Simulation summary

HgAs₂ (Pna2₁) by PET-OMat-S (machine-learned potential) -> bulk modulus B_0 37 GPa
AgCo₇ (P4/mmm) by SevenNet-l3i5 (machine-learned potential) -> bulk modulus B_0 173 GPa
Si4Ge2SnC (Cm) by PET-OMat-S (machine-learned potential) -> bulk modulus B_0 57 GPa
Hg6Se4TeS (Cm) by PBEsol -> bulk modulus B_0 50 GPa
KSnAs (R3m) by MACE-MPA-0 (machine-learned potential) -> bulk modulus B_0 26 GPa
CdHg₄SeTe₄ (R3m) by SevenNet-l3i5 (machine-learned potential) -> bulk modulus B_0 34 GPa
Ga₂AlPAs₂ (Imm2) by r2SCAN -> bulk modulus B_0 79 GPa
Ti₂CB (P3̄m1) by SevenNet-0 (machine-learned potential) -> bulk modulus B_0 237 GPa
Sc2CuSn (P4/mmm) by SevenNet-0 (machine-learned potential) (remark: doubtful: it relaxed to a cell whose proportions differ from the given one's by over 8%) -> bulk modulus B_0 83 GPa
Co₅In₃ (Im3̄m) by PBEsol -> bulk modulus B_0 160 GPa
CaLa₂SiN (P4/mmm) by PET-MAD-S 1.6 (machine-learned potential) -> bulk modulus B_0 73 GPa
Zn₂CuAl (Cmmm) by PET-OMat-S (machine-learned potential) -> bulk modulus B_0 85 GPa
TiMoS₂Te₂ (P3m1) by HSE06+D3(BJ) -> bulk modulus B_0 59 GPa
TlScTe₂ (R3m) by PBEsol -> bulk modulus B_0 38 GPa
YScPtPd (F4̄3m) by MACE-MPA-0 (machine-learned potential) -> bulk modulus B_0 104 GPa
PtSiS (Pca2₁) by PBEsol -> bulk modulus B_0 165 GPa